Calculated properties

According to DFT (r2SCAN), Ca₂RhZrO₆ (space group P2₁/c) has a 1D u_rms(Ca) at 0 K of 0.049 Å, a 1D u_rms(Rh) at 0 K of 0.028 Å, a 1D u_rms(Zr) at 0 K of 0.032 Å and a 1D u_rms(O) at 0 K of 0.057 Å.
At the DFT (r2SCAN) level, CaB₄O₆F₂ (space group P-1) shows a 1D u_rms(Ca) at 0 K of 0.050 Å, a 1D u_rms(B) at 0 K of 0.055 Å, a 1D u_rms(O) at 0 K of 0.060 Å and a 1D u_rms(F) at 0 K of 0.072 Å.
At the r2SCAN+U level, CaMn2O4-type trimanganese tetroxide shows a 1D u_rms(Mn) at 0 K of 0.041 Å and a 1D u_rms(O) at 0 K of 0.055 Å.
According to r2SCAN+rVV10, GaGeSb (space group P-3m1) has a 1D u_rms(Ga) at 0 K of 0.046 Å, a 1D u_rms(Ge) at 0 K of 0.044 Å and a 1D u_rms(Sb) at 0 K of 0.040 Å.
According to r2SCAN+rVV10, rubidium tetrabromoaurate (space group P2₁/c) has a 1D u_rms(Rb) at 0 K of 0.060 Å, a 1D u_rms(Au) at 0 K of 0.040 Å and a 1D u_rms(Br) at 0 K of 0.056 Å.
At the DFT (r2SCAN) level, strontium hafnate (space group R-3) shows a 1D u_rms(Sr) at 0 K of 0.040 Å, a 1D u_rms(Hf) at 0 K of 0.028 Å and a 1D u_rms(O) at 0 K of 0.056 Å.
According to r2SCAN+U, La2Ni2O5 (space group P42/m) has a 1D u_rms(La) at 0 K of 0.032 Å, a 1D u_rms(Ni) at 0 K of 0.037 Å and a 1D u_rms(O) at 0 K of 0.054 Å.
According to DFT (r2SCAN), calcium thioaluminate (space group Cccm) has a 1D u_rms(Ca) at 0 K of 0.059 Å, a 1D u_rms(Al) at 0 K of 0.052 Å and a 1D u_rms(S) at 0 K of 0.053 Å.
According to DFT (r2SCAN), CuAuF₄ (space group P-1) has a 1D u_rms(Cu) at 0 K of 0.047 Å, a 1D u_rms(Au) at 0 K of 0.036 Å and a 1D u_rms(F) at 0 K of 0.069 Å.
At the DFT (r2SCAN) level, karrooite (MgTi2O5) (space group Cmcm) shows a 1D u_rms(Mg) at 0 K of 0.049 Å, a 1D u_rms(Ti) at 0 K of 0.039 Å and a 1D u_rms(O) at 0 K of 0.055 Å.
At the DFT (r2SCAN) level, YGa₂ (space group P6/mmm) shows a 1D u_rms(Y) at 0 K of 0.040 Å and a 1D u_rms(Ga) at 0 K of 0.045 Å.
According to DFT (r2SCAN), beta-caesium sulphate has a 1D u_rms(Cs) at 0 K of 0.048 Å, a 1D u_rms(S) at 0 K of 0.049 Å and a 1D u_rms(O) at 0 K of 0.074 Å.